Calculated properties

At the DFT-PBEsol level, Sc substituting for Al at the coincidence interface of Al3Sc(111) with N-terminated wurtzite AlN(000-1) (one antisite atom per 1.16 nm², matched at 4:13 surface cells, rotated by 13.9°, AlN strained by 3.2% and 3.2%) (remark: the same calculation in r2SCAN missed its lab check; an idealized interface, with no sites tried inside the AlN; the conductor would break within itself first; the fracture surfaces are metastable) shows a Rice-Wang change in the work of separation per antisite atom (negative if embrittling) (antisite atom on the Al3Sc fracture surface) of 0.37 eV. At the RPBE level, Ni substituting for Al at the coincidence interface of NiAl(110) with N-terminated wurtzite AlN(000-1) (one antisite atom per 0.93 nm², matched at 8:11 surface cells, rotated by 12.4°, AlN strained by 3.7% and -2.7%) (remark: the same calculation in r2SCAN missed its lab check; an idealized interface, with no sites tried inside the AlN; the conductor would break within itself first) shows a Rice-Wang change in the work of separation per antisite atom (negative if embrittling) (antisite atom on the NiAl fracture surface) of 0.23 eV.